Relaxed structures from a DFT study of these cases:
- an N vacancy with added H near the interface of Al2O3 on GaN(0001)
- an N vacancy near the interface of Al2O3 on GaN(0001)

They can include metastable forms and reference structures, such as a clean host or a free molecule. Learned potentials proposed many of the starting structures, and made any amorphous part.

A periodic cell (Al52Ga75H5N74O79), relaxed in r2SCAN:
285
Lattice="11.4785 0 0 -0.4415 11.47 0 -0.3313 -0.3754 23.6772" pbc="T T T"
N 7.845 5.517 0.04
N 0.776 10.129 0.006
N 8.733 2.481 0.113
N 2.505 4.04 0.105
N 10.954 4.817 0.144
N 6.938 8.573 0.145
N 6.523 0.189 0.232
N 0.322 1.722 0.185
N 4.722 6.289 0.188
N 1.661 7.092 0.246
N 3.882 9.376 0.197
N 10.012 7.852 0.264
N 9.137 10.911 0.271
Ga 5.146 1.503 0.672
Ga 2.144 2.219 0.705
Ga 7.342 3.758 0.675
Ga 2.526 10.649 0.734
Ga 8.286 0.754 0.846
Ga 10.466 3.04 0.779
Ga 4.3 4.487 0.763
Ga 9.561 6.027 0.801
Ga 6.538 6.77 0.773
Ga 0.31 8.396 0.784
Ga 5.646 9.843 0.83
Ga 10.948 11.37 0.778
Ga 1.217 5.294 0.85
Ga 3.442 7.59 0.851
Ga 8.662 9.106 0.868
N 11.369 -0.044 2.718
N 5.177 1.459 2.662
N 2.103 2.227 2.674
N 10.499 3.014 2.733
N 7.388 3.746 2.675
N 4.3 4.502 2.724
N 6.514 6.802 2.733
N 0.278 8.421 2.685
N 2.53 10.643 2.698
N 8.273 0.717 2.773
N 1.234 5.346 2.809
N 9.605 6.035 2.751
N 3.38 7.573 2.799
N 8.686 9.122 2.789
N 5.623 9.868 2.768
Ga 3.425 0.951 3.336
Ga 5.637 3.227 3.336
Ga 6.496 0.198 3.363
Ga 0.344 1.728 3.359
Ga 8.724 2.507 3.368
Ga 2.537 4.004 3.365
Ga 10.954 4.791 3.401
Ga 7.835 5.514 3.357
Ga 4.74 6.29 3.353
Ga 10.024 7.838 3.356
Ga 6.936 8.584 3.402
Ga 3.843 9.361 3.374
Ga 0.768 10.165 3.366
Ga 9.165 10.906 3.383
Ga 1.554 7.201 3.542
N 6.519 0.17 5.314
N 3.446 0.894 5.297
N 0.347 1.697 5.319
N 8.754 2.475 5.326
N 5.663 3.209 5.298
N 2.581 3.886 5.316
N 7.884 5.505 5.311
N 4.815 6.256 5.305
N 10.041 7.817 5.306
N 6.967 8.585 5.346
N 3.853 9.304 5.335
N 0.774 10.152 5.308
N 9.179 10.887 5.332
N 11.006 4.772 5.367
Ga 0.426 8.269 5.755
Ga 4.332 4.473 5.932
Ga 6.577 6.784 5.948
Ga 11.38 -0.085 5.984
Ga 8.29 0.681 5.956
Ga 5.194 1.435 5.951
Ga 2.12 2.128 5.976
Ga 10.517 2.96 5.988
Ga 7.42 3.734 5.956
Ga 9.644 6.038 5.963
H 2.341 6.32 6.03
Ga 3.554 7.519 6.022
Ga 8.754 9.098 5.963
Ga 5.639 9.861 5.962
Ga 2.537 10.598 5.965
Ga 1.286 5.069 6.109
N 0.396 8.26 7.814
N -0.064 -0.118 7.939
N 8.3 0.656 7.909
N 5.183 1.435 7.898
N 2.108 2.169 7.939
N 10.525 2.929 7.948
N 7.426 3.728 7.906
N 4.32 4.494 7.878
N 9.623 6.002 7.912
N 6.557 6.798 7.893
N 3.461 7.569 7.944
N 8.783 9.076 7.912
N 5.646 9.869 7.907
N 2.547 10.608 7.913
N 1.213 5.193 8.045
Ga 8.743 2.433 8.546
Ga 5.648 3.217 8.508
Ga 4.795 6.272 8.509
Ga 10.11 7.775 8.532
Ga 6.996 8.602 8.512
Ga 6.523 0.19 8.555
Ga 3.433 0.904 8.587
Ga 0.359 1.642 8.633
Ga 2.599 3.93 8.584
Ga 10.89 4.719 8.613
Ga 7.859 5.517 8.559
Ga 1.69 7.026 8.56
Ga 3.881 9.363 8.555
Ga 0.801 10.034 8.559
Ga 9.204 10.865 8.568
N 5.643 3.241 10.433
N 4.794 6.303 10.423
N 7.001 8.652 10.443
N 6.499 0.236 10.501
N 3.409 0.907 10.541
N 8.748 2.435 10.484
N 2.618 3.951 10.532
N 7.826 5.522 10.52
N 1.707 7.011 10.548
N 10.092 7.74 10.504
N 3.866 9.365 10.489
N 0.81 9.993 10.542
N 9.226 10.873 10.512
N 0.356 1.619 10.629
N 10.876 4.725 10.577
Ga 1.233 5.198 11.003
Ga 7.404 3.707 11.051
Ga 4.392 4.54 11.085
Ga 6.524 6.858 11.074
Ga 3.497 7.573 11.082
Ga 8.793 9.092 11.068
Ga 5.647 9.911 11.065
Ga 8.291 0.65 11.179
Ga 5.158 1.506 11.169
Ga 2.134 2.189 11.22
Ga 10.481 2.906 11.154
Ga 0.351 8.221 11.239
Ga 2.54 10.594 11.201
Ga 9.545 6.016 11.272
Ga -0.499 11.248 11.276
H 8.325 0.586 12.712
O 1.112 5.024 12.838
O 6.584 7.386 12.833
O 4.8 1.931 12.94
O 7.321 3.364 12.875
O 4.782 4.778 12.923
O 3.88 7.505 12.886
O 9.084 8.955 12.901
O 5.34 9.999 12.878
O 1.833 2.444 13.054
O 10.398 2.996 13.089
O 9.035 6.134 13.128
O -0.239 10.701 13.075
O 2.557 10.836 13.085
O 0.23 7.849 13.151
Al 5.605 3.305 13.744
Al 8.143 7.678 13.656
Al 0.509 3.59 13.793
Al 5.293 8.385 13.805
Al 8.729 2.906 13.888
Al 4.028 6.067 13.919
Al 0.841 6.378 13.932
Al 4.168 10.901 13.933
Al 10.572 9.202 14.056
Al 1.131 11.143 14.295
Al 2.836 2.403 14.537
O 8.648 1.335 14.749
O -0.29 5.238 14.825
O 2.426 6.203 14.762
O 6.965 8.629 14.846
Al 9.338 5.742 14.909
O 5.531 0.475 15.011
O 4.115 3.598 14.993
O 4.246 9.426 14.969
O 5.081 6.864 15.06
O 9.648 7.631 15.093
O 3.039 0.747 15.219
O 0.412 0.788 15.162
O 6.648 2.984 15.227
O 8.975 4.023 15.184
O 0.707 9.631 15.224
O 9.436 10.249 15.199
Al 10.139 0.504 15.361
O 1.354 3.152 15.366
Al 7.019 1.18 15.591
O 7.525 5.949 15.645
Al 7.955 9.65 15.936
Al 6.499 7.327 16.122
Al 7.457 4.231 16.287
Al 4.495 0.849 16.499
Al 2.413 6.502 16.509
Al 0.616 1.976 16.631
Al -0.168 5.071 16.631
O 7.252 11.102 16.559
Al 4.337 3.973 16.721
Al 4.062 9.17 16.659
O 10.321 1.438 16.839
O 2.577 8.229 16.843
O 0.739 6.501 16.905
Al 0.97 9.119 16.886
O 9.722 5.838 16.955
Al 9.617 7.622 17.014
O 7.965 8.28 17.075
O 6.141 1.449 17.205
O 3.808 2.378 17.277
O 5.322 8.067 17.344
O 5.915 4.535 17.363
O 3.223 5.223 17.409
O 10.76 8.917 17.429
O -0.036 3.555 17.504
O 3.967 10.764 17.459
O 8.497 3.832 17.77
Al 9.566 2.477 18.018
Al 7.144 0.382 18.079
O 1.504 1.401 18.109
O 1.546 9.874 18.469
Al 9.048 5.374 18.694
O 8.488 1.211 18.753
Al 3.284 2.337 18.963
O 9.684 7.241 18.999
Al 5.056 7.692 19.058
Al 10.251 9.317 19.112
Al 1.517 -0.006 19.203
Al 5.878 4.654 19.191
O 2.117 3.694 19.338
O 8.66 10.139 19.344
O 5.894 10.817 19.253
O -0.647 11.034 19.305
Al 0.296 3.491 19.391
O 10.7 4.981 19.433
Al 2.917 5.333 19.375
O 4.635 6.026 19.412
O 3.734 8.83 19.417
Al 4.079 10.671 19.36
O 10.559 2.212 19.505
O 1.666 6.658 19.459
O 3.389 0.626 19.603
Al 1.933 8.463 19.646
Al 9.849 0.52 19.676
O 4.789 3.293 19.67
O 7.521 5.215 19.704
Al -0.205 6.683 19.809
O 6.478 8.111 19.935
Al 7.095 9.702 19.863
O 0.102 8.52 20.069
O 1.567 -0.254 21.125
O 6.722 2.124 21.347
O 0.524 3.651 21.317
O 3.029 5.153 21.308
O 3.961 10.637 21.329
O 9.304 0.649 21.407
O 5.783 4.798 21.542
O 10.766 6.336 21.549
O 2.022 8.673 21.465
O 3.384 2.313 21.561
Al 5.221 2.967 21.558
O 8.959 3.882 21.59
O 7.221 9.774 21.632
Al 3.151 0.481 21.673
Al 7.584 5.146 21.65
O 7.994 6.935 21.714
O 4.805 7.658 21.743
O 10.003 9.281 21.719
Al 0.458 9.618 21.747
Al 8.339 2.157 21.901
Al 2.217 3.669 21.891
Al 10.602 4.545 21.94
Al 6.606 8.085 21.884
Al 4.454 5.916 22.002
Al 3.643 9.019 22.02
Al 9.602 7.543 22.119
Al 8.744 10.496 22.133
H -0.031 1.337 22.841
H 6.227 -0.222 22.888
H 1.349 6.716 22.903
N 3.077 0.535 23.649
N 5.245 2.886 23.654

A periodic cell (Al52Ga75H5N74O79, charge +1, net moment 1 μB), relaxed in r2SCAN:
285
Lattice="11.4785 0 0 -0.4415 11.47 0 -0.3313 -0.3754 23.6772" pbc="T T T"
N 7.874 5.497 0.034
N 0.803 10.092 0.037
N 8.752 2.463 0.109
N 2.533 4.011 0.081
N 10.965 4.79 0.122
N 4.773 6.259 0.14
N 6.977 8.559 0.145
N 6.553 0.186 0.224
N 0.347 1.69 0.197
N 1.702 7.07 0.248
N 3.924 9.389 0.162
N 10.056 7.834 0.294
N 9.166 10.894 0.284
Ga 5.167 1.49 0.666
Ga 2.167 2.201 0.702
Ga 7.362 3.74 0.665
Ga 4.322 4.472 0.736
Ga 3.526 7.59 0.742
Ga 2.555 10.635 0.73
Ga 8.312 0.739 0.844
Ga 10.484 3.012 0.764
Ga 1.233 5.246 0.784
Ga 9.584 6.004 0.795
Ga 6.573 6.753 0.753
Ga 0.35 8.366 0.813
Ga 5.688 9.842 0.804
Ga 10.975 11.34 0.797
Ga 8.695 9.09 0.878
N 5.187 1.446 2.662
N 2.114 2.219 2.682
N 10.514 2.978 2.722
N 7.399 3.729 2.673
N 4.307 4.497 2.709
N 6.553 6.79 2.718
N 3.514 7.591 2.676
N 5.673 9.87 2.746
N 2.543 10.628 2.705
N 10.967 11.369 2.748
N 8.301 0.697 2.774
N 1.241 5.292 2.758
N 9.621 6.013 2.75
N 0.375 8.322 2.776
N 8.741 9.091 2.805
Ga 1.762 7.078 3.22
Ga 3.434 0.946 3.338
Ga 5.641 3.219 3.326
Ga 4.792 6.273 3.321
Ga 3.897 9.384 3.334
Ga 6.519 0.198 3.358
Ga 0.358 1.697 3.359
Ga 8.732 2.489 3.365
Ga 2.552 3.99 3.368
Ga 10.945 4.753 3.385
Ga 7.848 5.495 3.352
Ga 10.063 7.794 3.38
Ga 6.968 8.573 3.389
Ga 0.806 10.107 3.407
Ga 9.186 10.886 3.395
H 2.139 7.238 4.916
N 6.513 0.191 5.31
N 3.403 0.941 5.302
N 0.342 1.673 5.322
N 8.723 2.462 5.324
N 5.618 3.227 5.291
N 2.495 4.039 5.336
N 10.899 4.721 5.338
N 7.834 5.503 5.307
N 4.769 6.282 5.284
N 10.025 7.785 5.333
N 6.955 8.586 5.336
N 3.879 9.389 5.295
N 9.182 10.874 5.347
N 0.783 10.03 5.359
Ga 5.173 1.447 5.948
Ga 4.295 4.501 5.932
Ga 6.543 6.79 5.948
Ga 3.561 7.615 5.92
Ga 8.282 0.678 5.965
Ga 2.087 2.209 5.983
Ga 10.484 2.927 5.989
Ga 7.387 3.727 5.954
Ga 9.582 6.002 5.979
Ga 8.719 9.096 5.978
Ga 5.648 9.89 5.956
Ga 2.532 10.629 5.979
Ga 10.945 11.365 6.002
Ga 1.117 5.223 6.084
Ga 0.233 8.3 6.077
N 3.385 7.56 7.84
N 8.279 0.656 7.915
N 5.16 1.443 7.892
N 2.082 2.192 7.939
N 10.501 2.938 7.946
N 7.399 3.729 7.902
N 4.296 4.504 7.869
N 9.586 6.009 7.926
N 6.52 6.808 7.888
N 8.749 9.08 7.924
N 5.614 9.873 7.898
N 2.516 10.622 7.92
N -0.086 -0.105 7.952
N 1.189 5.23 8.022
N 0.317 8.31 7.991
Ga 5.622 3.225 8.509
Ga 4.749 6.289 8.484
Ga 6.959 8.611 8.521
Ga 3.844 9.36 8.535
Ga 6.496 0.197 8.56
Ga 3.413 0.925 8.589
Ga 0.334 1.661 8.642
Ga 8.718 2.437 8.553
Ga 2.568 3.956 8.57
Ga 10.86 4.728 8.62
Ga 7.817 5.517 8.568
Ga 1.652 7.041 8.587
Ga 10.025 7.771 8.62
Ga 0.779 10.091 8.639
Ga 9.18 10.871 8.589
N 5.618 3.249 10.431
N 4.76 6.321 10.4
N 6.973 8.662 10.447
N 6.47 0.244 10.502
N 3.387 0.917 10.539
N 8.726 2.442 10.486
N 2.592 3.966 10.518
N 7.795 5.528 10.525
N 3.837 9.363 10.467
N 9.204 10.88 10.53
N 0.333 1.628 10.632
N 10.854 4.735 10.578
N 1.685 7.023 10.558
N 10.049 7.744 10.558
N 0.789 10.014 10.589
Ga 1.211 5.207 11.013
Ga 7.379 3.712 11.057
Ga 4.368 4.554 11.076
Ga 6.492 6.866 11.076
Ga 3.474 7.582 11.097
Ga 8.754 9.107 11.108
Ga 5.615 9.918 11.064
Ga 8.262 0.66 11.187
Ga 5.132 1.518 11.176
Ga 2.112 2.202 11.216
Ga 10.46 2.915 11.162
Ga 2.528 10.605 11.214
Ga 9.513 6.012 11.298
Ga 0.324 8.231 11.264
Ga -0.526 11.265 11.312
H 8.287 0.591 12.719
O 1.103 5.03 12.841
O 6.572 7.391 12.835
O 4.772 1.949 12.947
O 7.312 3.365 12.877
O 4.779 4.788 12.908
O 3.871 7.505 12.891
O 9.063 8.962 12.931
O 5.312 9.998 12.874
O 1.826 2.451 13.047
O 10.389 3.001 13.09
O 9.018 6.13 13.144
O -0.26 10.707 13.101
O 2.546 10.833 13.089
O 0.219 7.85 13.162
Al 5.602 3.315 13.748
Al 8.127 7.672 13.673
Al 0.506 3.593 13.8
Al 5.284 8.389 13.812
Al 8.721 2.907 13.896
Al 4.026 6.063 13.923
Al 0.838 6.381 13.945
Al 4.152 10.906 13.947
Al 10.561 9.198 14.083
Al 1.126 11.137 14.308
Al 2.849 2.402 14.52
O 8.655 1.332 14.751
O -0.29 5.233 14.829
O 2.426 6.199 14.765
Al 9.338 5.74 14.923
O 6.958 8.626 14.857
O 5.541 0.475 15.008
O 4.117 3.615 14.988
O 4.242 9.427 14.976
O 5.077 6.862 15.065
O 9.65 7.628 15.105
O 3.056 0.741 15.206
O 0.421 0.784 15.181
O 6.651 2.983 15.227
O 8.975 4.022 15.191
O 0.71 9.621 15.231
O 9.439 10.248 15.224
Al 10.146 0.504 15.373
O 1.365 3.147 15.361
Al 7.027 1.177 15.592
O 7.527 5.949 15.652
Al 7.955 9.646 15.947
Al 6.497 7.322 16.131
Al 7.459 4.228 16.292
Al 4.506 0.847 16.497
Al 2.424 6.502 16.512
Al 0.627 1.983 16.636
Al -0.156 5.076 16.634
O 7.254 11.102 16.564
Al 4.344 3.974 16.72
Al 4.071 9.168 16.666
O 10.327 1.452 16.842
O 0.745 6.514 16.895
O 2.591 8.224 16.855
Al 0.977 9.1 16.89
O 9.731 5.833 16.964
Al 9.62 7.619 17.025
O 7.968 8.277 17.086
O 6.148 1.451 17.207
O 3.813 2.377 17.266
O 5.92 4.536 17.367
O 3.23 5.223 17.419
O 5.326 8.062 17.354
O 10.768 8.911 17.437
O -0.004 3.567 17.511
O 3.979 10.764 17.462
O 8.502 3.827 17.777
Al 9.556 2.465 18.03
Al 7.146 0.38 18.082
O 1.516 1.407 18.119
O 1.559 9.863 18.474
Al 9.063 5.368 18.698
O 8.493 1.196 18.766
Al 3.287 2.325 18.95
O 9.7 7.229 19.008
Al 5.075 7.686 19.069
Al 10.273 9.315 19.116
Al 1.535 -0.013 19.205
Al 5.893 4.64 19.195
O 5.909 10.805 19.254
O -0.626 11.031 19.31
Al 0.311 3.475 19.384
O 2.134 3.684 19.352
Al 2.926 5.328 19.37
O 4.65 6.019 19.436
O 3.752 8.824 19.44
O 8.686 10.132 19.362
Al 4.094 10.669 19.358
O 10.564 2.205 19.504
O 10.706 4.965 19.463
O 1.674 6.651 19.458
O 3.392 0.616 19.6
Al 1.945 8.455 19.647
Al 9.865 0.509 19.68
O 4.806 3.272 19.663
O 7.537 5.216 19.704
Al -0.193 6.675 19.818
O 6.507 8.101 19.937
Al 7.115 9.697 19.865
O 0.116 8.514 20.082
O 1.582 -0.271 21.143
O 6.736 2.081 21.346
O 0.54 3.621 21.316
O 3.043 5.143 21.301
O 3.987 10.644 21.321
O 9.332 0.636 21.417
Al 5.243 2.937 21.539
O 5.816 4.764 21.521
O 2.044 8.658 21.471
O 3.412 2.294 21.562
O 8.968 3.86 21.58
Al 7.61 5.132 21.637
O 10.798 6.326 21.566
O 7.245 9.766 21.637
Al 3.167 0.469 21.671
O 8.03 6.922 21.727
O 4.84 7.649 21.741
O 10.032 9.267 21.749
Al 0.479 9.598 21.756
Al 8.354 2.135 21.893
Al 2.24 3.647 21.859
Al 10.614 4.523 21.905
Al 4.492 5.897 21.948
Al 6.642 8.074 21.879
Al 3.677 9.019 21.98
Al 9.636 7.53 22.139
Al 8.77 10.483 22.139
H 6.257 -0.21 22.879
H -0.004 1.291 22.852
H 1.345 6.713 22.904
N 3.097 0.521 23.654
N 5.269 2.869 23.65

A periodic cell (Al52Ga75H5N74O79, charge -1, net moment 1 μB), relaxed in r2SCAN:
285
Lattice="11.4785 0 0 -0.4415 11.47 0 -0.3313 -0.3754 23.6772" pbc="T T T"
N 7.867 5.498 0.032
N 0.791 10.118 -0.001
N 8.749 2.462 0.115
N 2.534 4.006 0.07
N 10.957 4.793 0.114
N 4.76 6.258 0.145
N 6.955 8.559 0.146
N 6.543 0.172 0.24
N 0.338 1.702 0.195
N 1.685 7.071 0.208
N 3.905 9.377 0.17
N 10.025 7.837 0.254
N 9.155 10.895 0.282
Ga 5.162 1.483 0.683
Ga 2.163 2.199 0.713
Ga 7.362 3.742 0.683
Ga 2.541 10.628 0.745
Ga 10.482 3.025 0.787
Ga 4.32 4.469 0.752
Ga 1.232 5.25 0.783
Ga 9.584 6.013 0.804
Ga 6.56 6.75 0.773
Ga 3.493 7.575 0.778
Ga 0.326 8.38 0.762
Ga 5.66 9.827 0.841
Ga 10.966 11.35 0.8
Ga 8.302 0.738 0.863
Ga 8.68 9.087 0.883
N 5.187 1.437 2.666
N 2.122 2.202 2.675
N 10.516 3 2.736
N 7.408 3.734 2.676
N 4.323 4.482 2.704
N 1.25 5.268 2.713
N 6.545 6.782 2.726
N 3.472 7.557 2.695
N 0.318 8.378 2.656
N 2.536 10.612 2.707
N 10.948 11.395 2.737
N 8.285 0.703 2.787
N 9.632 6.027 2.75
N 8.712 9.103 2.801
N 5.633 9.849 2.775
Ga 5.653 3.209 3.339
Ga 1.681 7.085 3.302
Ga 6.504 0.176 3.38
Ga 3.432 0.923 3.353
Ga 0.362 1.711 3.368
Ga 8.744 2.497 3.384
Ga 2.563 3.983 3.377
Ga 10.984 4.784 3.414
Ga 7.862 5.505 3.37
Ga 4.772 6.265 3.365
Ga 10.07 7.826 3.381
Ga 6.952 8.565 3.41
Ga 3.848 9.323 3.394
Ga 0.779 10.108 3.398
Ga 9.178 10.891 3.402
H 1.175 7.598 4.786
N 6.505 0.135 5.328
N 3.434 0.88 5.311
N 0.354 1.712 5.323
N 8.783 2.482 5.338
N 5.684 3.181 5.297
N 2.592 3.914 5.32
N 7.903 5.505 5.321
N 4.837 6.228 5.304
N 10.007 7.839 5.333
N 6.944 8.578 5.35
N 3.78 9.209 5.343
N 0.743 10.146 5.346
N 9.173 10.891 5.349
N 11.079 4.836 5.366
Ga 4.351 4.457 5.92
Ga 11.373 -0.054 5.999
Ga 8.282 0.685 5.962
Ga 5.188 1.415 5.951
Ga 2.123 2.173 5.978
Ga 10.57 3.029 5.982
Ga 7.434 3.734 5.955
Ga 1.464 5.419 6.044
Ga 9.669 6.04 5.971
Ga 6.559 6.774 5.954
Ga 3.285 7.293 5.978
Ga 0.291 8.348 6.018
Ga 8.711 9.107 5.978
Ga 5.565 9.801 5.959
Ga 2.525 10.564 5.976
N 8.29 0.668 7.918
N 5.177 1.439 7.901
N 2.106 2.184 7.946
N 10.526 2.959 7.946
N 7.423 3.734 7.909
N 4.326 4.493 7.877
N 9.618 6.022 7.929
N 6.551 6.802 7.904
N 8.753 9.093 7.933
N 5.62 9.869 7.909
N 2.528 10.614 7.933
N -0.081 -0.086 7.959
N 3.438 7.558 7.957
N 0.327 8.33 7.994
N 1.229 5.234 8.055
Ga 6.51 0.188 8.549
Ga 8.747 2.449 8.537
Ga 5.644 3.222 8.506
Ga 4.776 6.285 8.499
Ga 6.969 8.608 8.516
Ga 3.855 9.342 8.543
Ga 3.425 0.913 8.584
Ga 0.354 1.676 8.631
Ga 2.586 3.96 8.563
Ga 10.918 4.75 8.591
Ga 7.855 5.523 8.559
Ga 1.674 7.052 8.586
Ga 10.053 7.79 8.604
Ga 0.784 10.094 8.631
Ga 9.191 10.879 8.581
N 5.64 3.245 10.437
N 4.789 6.309 10.428
N 6.491 0.242 10.503
N 3.404 0.918 10.547
N 8.745 2.447 10.481
N 2.615 3.962 10.532
N 7.819 5.528 10.527
N 6.987 8.661 10.454
N 3.853 9.373 10.496
N 9.217 10.885 10.533
N 0.35 1.637 10.636
N 10.871 4.742 10.578
N 1.695 7.031 10.591
N 10.062 7.751 10.562
N 0.802 10.026 10.6
Ga 7.399 3.713 11.049
Ga 1.23 5.21 10.996
Ga 10.477 2.927 11.144
Ga 4.386 4.548 11.078
Ga 6.515 6.862 11.073
Ga 3.491 7.58 11.086
Ga 8.769 9.11 11.097
Ga 5.631 9.918 11.059
Ga 8.28 0.667 11.177
Ga 5.152 1.514 11.167
Ga 2.13 2.205 11.214
Ga 2.542 10.609 11.217
Ga 9.536 6.015 11.283
Ga 0.338 8.238 11.257
Ga -0.512 11.275 11.303
H 8.309 0.619 12.712
O 1.106 5.023 12.84
O 6.586 7.383 12.841
O 4.805 1.931 12.947
O 7.321 3.37 12.88
O 4.778 4.776 12.928
O 3.886 7.507 12.895
O 9.069 8.973 12.933
O 5.349 9.995 12.882
O 1.834 2.444 13.059
O 10.395 2.997 13.091
O 9.029 6.134 13.147
O -0.253 10.717 13.105
O 2.562 10.846 13.109
O 0.219 7.862 13.179
Al 5.606 3.309 13.742
Al 8.143 7.676 13.665
Al 0.509 3.588 13.788
Al 5.298 8.377 13.804
Al 8.73 2.903 13.885
Al 4.026 6.066 13.92
Al 0.836 6.378 13.93
Al 4.179 10.888 13.933
Al 10.569 9.209 14.07
Al 1.131 11.155 14.307
Al 2.834 2.412 14.542
O 8.643 1.333 14.755
O -0.295 5.243 14.828
O 2.422 6.203 14.763
Al 9.336 5.738 14.917
O 6.963 8.62 14.86
O 5.521 0.47 15.018
O 4.113 3.601 15.003
O 4.252 9.417 14.973
O 5.079 6.853 15.069
O 9.643 7.628 15.111
O 0.406 0.8 15.166
O 3.024 0.765 15.246
O 6.641 2.98 15.233
O 8.973 4.016 15.188
O 0.714 9.647 15.241
O 9.439 10.247 15.226
Al 10.137 0.504 15.364
O 1.348 3.162 15.369
Al 7.012 1.177 15.592
O 7.525 5.941 15.662
Al 7.956 9.641 15.947
Al 6.497 7.318 16.129
Al 7.458 4.221 16.293
Al 4.485 0.847 16.504
Al 2.415 6.494 16.51
Al 0.615 1.972 16.631
Al -0.164 5.057 16.628
O 7.244 11.095 16.558
Al 4.346 3.969 16.729
Al 4.065 9.159 16.661
O 10.316 1.43 16.844
O 2.576 8.222 16.848
O 0.747 6.477 16.924
Al 0.976 9.125 16.894
O 9.728 5.828 16.962
Al 9.619 7.614 17.021
O 7.967 8.274 17.09
O 6.139 1.443 17.21
O 3.812 2.379 17.292
O 5.323 8.057 17.35
O 5.922 4.527 17.377
O 3.235 5.225 17.416
O 10.77 8.904 17.438
O -0.034 3.545 17.506
O 3.971 10.755 17.456
O 8.502 3.82 17.774
Al 9.565 2.464 18.026
Al 7.144 0.374 18.079
O 1.49 1.393 18.109
O 1.556 9.87 18.475
Al 9.061 5.362 18.694
O 8.489 1.197 18.76
Al 3.321 2.335 18.987
O 9.694 7.229 19.004
Al 5.068 7.683 19.065
Al 10.259 9.305 19.122
Al 1.525 -0.008 19.205
Al 5.897 4.643 19.208
O 2.134 3.682 19.335
O 8.669 10.13 19.337
O 5.9 10.804 19.25
O -0.637 11.02 19.316
Al 0.31 3.469 19.383
O 10.711 4.964 19.437
Al 2.926 5.326 19.37
O 4.649 6.015 19.424
O 3.743 8.82 19.416
Al 4.085 10.662 19.355
O 10.562 2.199 19.507
O 1.678 6.65 19.463
O 3.395 0.614 19.587
Al 1.941 8.455 19.645
Al 9.855 0.505 19.679
O 4.817 3.272 19.674
O 7.54 5.212 19.703
Al -0.193 6.67 19.807
O 6.494 8.103 19.932
Al 7.106 9.696 19.864
O 0.115 8.506 20.07
O 1.58 -0.259 21.125
O 6.739 2.085 21.341
O 0.539 3.632 21.303
O 3.046 5.135 21.292
O 3.976 10.634 21.314
O 9.319 0.631 21.41
O 3.405 2.29 21.538
O 5.81 4.771 21.517
O 10.774 6.321 21.542
O 2.038 8.671 21.458
Al 5.248 2.938 21.568
O 8.964 3.858 21.573
O 7.235 9.765 21.632
Al 3.163 0.465 21.684
Al 7.605 5.132 21.656
O 8.005 6.924 21.709
O 4.822 7.647 21.729
O 10.012 9.269 21.711
Al 0.472 9.613 21.749
Al 8.351 2.136 21.907
Al 2.236 3.645 21.869
Al 10.607 4.522 21.916
Al 6.622 8.076 21.891
Al 4.482 5.896 21.968
Al 3.663 9.016 22.002
Al 9.613 7.529 22.114
Al 8.758 10.483 22.146
H 6.249 -0.237 22.896
H -0.017 1.311 22.851
H 1.359 6.706 22.865
N 3.095 0.516 23.65
N 5.267 2.863 23.644
